{"formula": "Mo2MgB2", "sg": "Cmmm", "xc": "DFT (r2SCAN)", "total magnetic moment per atom [μ_B/atom]": 0.00}
{"formula": "Ti22KN22", "sg": "P4/mmm", "xc": "DFT (r2SCAN)", "computed energy gap [eV]": 0.00}